Simulation summary

DFT (r2SCAN) predicts that interstitial H atom in the vicinity of the a-HfO2/a-InGa3Zn2O8 interface (depth of 1.4 Å in amorphous InGa3Zn2O8 from interface 1, 1 O neighbor(s) in charge state +1, 1 In and 1 Zn neighbor(s) in charge state -1) (remark: one site in one model; one charge is only metastable; includes a wider rearrangement of the stack; the same calculation in HSE06 missed its lab check) has a transition level above valence band of amorphous InGa3Zn2O8 (+1/-1) of 2.81 eV.

TASK gives O vacancy decorated with 2 H atoms near the amorphous Al2O3/amorphous InGa3Zn2O8 interface (distance from interface 1 into the amorphous Al2O3: 5.2 Å) (remark: one site in one model; the passivant doesn't stay bonded at the defect; the same calculation in HSE06 missed its lab check) a transition level above valence band of amorphous InGa3Zn2O8 (+4/+2) of 1.41 eV.